DFT results

Q: What does r2SCAN+rVV10 give for a short-circuited stack of SrO-ended SrRuO$_{3}$(001) bottom electrode, tetragonal P4mm BaTiO$_{3}$ (001) film and SrO-ended SrVO$_{3}$(001) top electrode (17 cation planes thick, ending in TiO2, cubic perovskite SrRuO3 and cubic perovskite SrVO3 strained to fit the film, abrupt single-domain model, polarized away from the top interface, reached by spontaneous reversal from the opposite polarity, planes counted from the interface that the polarization points away from) (remark: not checked against measurements)?
A: The DOS at the Fermi level in cation layer 13 is 0.00034 per eV per cation, the DOS at the Fermi level in cation layer 14 is 3.2e-05 per eV per cation, the DOS at the Fermi level in cation layer 15 is 0.0048 per eV per cation, the DOS at the Fermi level in cation layer 16 is 0.0014 per eV per cation and the DOS at the Fermi level in cation layer 17 is 0.080 per eV per cation.

Q: What does r2SCAN+rVV10 give for the short-circuited Cr/BaTiO$_{3}$/Cr heterostructure (tetragonal P4mm film, all layers (001)-oriented) (17 cation planes thick, ending in BaO, bcc Cr strained to fit the film, started as one domain, polarity named as it started, planes counted from the interface that the polarization points away from) (remark: not checked against measurements; the film split into two opposed domains, so its polarization and field are only means)?
A: The DOS at the Fermi level in cation layer 13 is 0.012 per eV per cation, the DOS at the Fermi level in cation layer 14 is 0.80 per eV per cation, the DOS at the Fermi level in cation layer 15 is 0.0075 per eV per cation, the DOS at the Fermi level in cation layer 16 is 0.41 per eV per cation and the DOS at the Fermi level in cation layer 17 is 0.050 per eV per cation.